Calculated properties

Ge, substitutional B impurity next to a substitutional S impurity, at the measured lattice, charge 0, spin 1/2, about Cs symmetry, nucleus: Ge with 4 Ge at 2.44 to 2.45 Å, 6.1 Å from the atom with the most spin
functional: HSE06
net unpaired spin inside the atomic Voronoi polyhedron: 0.025 electrons
Ns↑ − Ns↓ in the atom's PAW sphere: 0.003 electrons
l = 1 component of the spin population in the atom's PAW sphere: 0.012 electrons
d-orbital spin population in the atom's PAW sphere: 0.001 electrons

monoclinic HfO2 (P21/c), Al on Hf's site next to W on Hf's site, charge 0, spin 1/2, about C1 symmetry, nucleus: W with 7 O at 1.93 to 2.20 Å, part of the defect and with the most spin
functional: HSE06
net unpaired spin inside the atomic Voronoi polyhedron: 0.749 electrons
Ns↑ − Ns↓ in the atom's PAW sphere: 0.040 electrons
l = 1 component of the spin population in the atom's PAW sphere: 0.003 electrons
d-orbital spin population in the atom's PAW sphere: 0.730 electrons

4H-SiC, Sc replacing Si next to a vacant C site, 4H polytype, charge 0, spin 1/2, on the hexagonal site of C and the quasi-cubic site of Si, about Cs symmetry, nucleus: Si with 3 C at 1.86 to 1.88 Å, with the most spin
functional: r²SCAN on HSE06 geometries
net unpaired spin inside the atomic Voronoi polyhedron: 0.328 electrons

monoclinic ZrO2 (P21/c), Pt on Zr's site, charge -3, spin 1/2, about C1 symmetry, nucleus: Pt with 4 O at 2.02 to 2.33 Å and 1 Zr at 2.79 Å, part of the defect and with the most spin
functional: DD-PBE0 on HSE06 geometries
remark: this charge is never the stable one
net unpaired spin inside the atomic Voronoi polyhedron: 0.632 electrons

HfZrO4 (Pc), La on Hf's site next to interstitial H, polar orthorhombic phase, Hf and Zr in alternate (001) planes, charge -1, spin 1/2, about C1 symmetry, nucleus: Hf with 7 O at 2.07 to 2.20 Å, 3.39 Å from the atom with the most spin
functional: r²SCAN on HSE06 geometries
remark: this charge is never the stable one
net unpaired spin inside the atomic Voronoi polyhedron: 0.044 electrons

zircon-type HfSiO4, La replacing Hf next to a H interstitial, charge +2, spin 1, about C1 symmetry, nucleus: O with 1 Si at 1.66 Å and 2 Hf at 2.20 to 2.31 Å, 7.76 Å from the atom with the most spin
functional: r²SCAN on HSE06 geometries
remark: the defect's images may have set the spin's place
net unpaired spin inside the atomic Voronoi polyhedron: 0.372 electrons

cubic Y2O3 (Ia-3), Bi replacing Y, charge +1, spin 1/2, on the Y site with 6 O at a mean 2.28 Å, about S6 symmetry, nucleus: Y with 6 O at 2.24 to 2.33 Å, 4.03 Å from the atom with the most spin, mean of 6 alike
functional: PBEsol on HSE06 geometries
remark: this charge is never the stable one
net unpaired spin inside the atomic Voronoi polyhedron: 0.002 electrons

hexagonal La2O3 (P-3m1), Zr on La's site next to a vacancy of O, charge 0, spin 1/2, on the O site with 4 La at a mean 2.39 Å, about Cs symmetry, nucleus: La with 7 O at 2.36 to 2.69 Å, 3.99 Å from the atom with the most spin, mean of 2 alike
functional: DD-PBE0 on HSE06 geometries
remark: this charge is never the stable one
net unpaired spin inside the atomic Voronoi polyhedron: 0.005 electrons

GaAs, Ga antisite on the As site next to N replacing As, charge 0, spin 1, about Cs symmetry, nucleus: Ga with 4 Ga at 2.44 to 2.59 Å, part of the defect and with the most spin
functional: r²SCAN on HSE06 geometries
remark: the ground state is unsure
net unpaired spin inside the atomic Voronoi polyhedron: 0.490 electrons

low quartz (SiO2), Hf replacing Si next to Zr replacing Si, charge +1, spin 1/2, about C1 symmetry, nucleus: Hf with 4 O at 1.90 to 2.08 Å, part of the defect, 2.08 Å from the atom with the most spin
functional: DD-PBE0 on HSE06 geometries
net unpaired spin inside the atomic Voronoi polyhedron: -0.002 electrons

diamond cubic Si (Fd-3m), Au on Si's site next to interstitial Mn, charge 0, spin 2, about Cs symmetry, nucleus: Si with 4 Si at 2.32 to 2.36 Å, 4.83 Å from the atom with the most spin
functional: r²SCAN on HSE06 geometries
remark: sensitive to the k-mesh
net unpaired spin inside the atomic Voronoi polyhedron: 0.045 electrons

GaN, B replacing Ga next to Li replacing Ga, charge -1, spin 1/2, about C1 symmetry, nucleus: Ga with 4 N at 1.94 to 2.00 Å, 3.27 Å from the atom with the most spin
functional: DD-PBE0 on HSE06 geometries
net unpaired spin inside the atomic Voronoi polyhedron: -0.002 electrons

cubic C (Fd-3m), nitrogen-vacancy (NV) center, charge 0, spin 1/2, about Cs symmetry, nucleus: C with 4 C at 1.54 to 1.56 Å, 2.43 Å from the atom with the most spin, mean of 2 alike
functional: r²SCAN on HSE06 geometries
remark: may be spin-contaminated
net unpaired spin inside the atomic Voronoi polyhedron: 0.038 electrons

AlN, C replacing N next to Zr replacing Al, charge +1, spin 1/2, about C3v symmetry, nucleus: N with 4 Al at 1.89 to 1.90 Å, 2.94 Å from the atom with the most spin, mean of 3 alike
functional: r²SCAN on HSE06 geometries
net unpaired spin inside the atomic Voronoi polyhedron: 0.055 electrons

tetragonal rutile SnO2, Ga replacing Sn next to Nb replacing Sn, charge +1, spin 1/2, about Cs symmetry, nucleus: Sn with 6 O at 2.05 to 2.09 Å, 4.72 Å from the atom with the most spin, mean of 2 alike
functional: DD-PBE0 on HSE06 geometries
net unpaired spin inside the atomic Voronoi polyhedron: 0.000 electrons

β-Si3N4, B replacing Si next to Hf replacing Si, charge 0, spin 1/2, about Cs symmetry, nucleus: Si with 4 N at 1.69 to 1.76 Å, 1.76 Å from the atom with the most spin
functional: DD-PBE0 on HSE06 geometries
net unpaired spin inside the atomic Voronoi polyhedron: 0.007 electrons

GaP, Mg replacing Ga next to a vacant P site, charge +1, spin 1/2, about C3v symmetry, nucleus: P with 4 Ga at 2.36 to 2.37 Å, 5.78 Å from the atom with the most spin, mean of 3 alike
functional: r²SCAN on HSE06 geometries
remark: this charge is never the stable one
net unpaired spin inside the atomic Voronoi polyhedron: 0.008 electrons

rutile TiO2 (P42/mnm), Ru replacing Ti, charge +2, spin 1, about C2 symmetry, nucleus: Ru with 6 O at 1.80 to 2.07 Å, part of the defect and with the most spin
functional: r²SCAN on HSE06 geometries
net unpaired spin inside the atomic Voronoi polyhedron: 1.309 electrons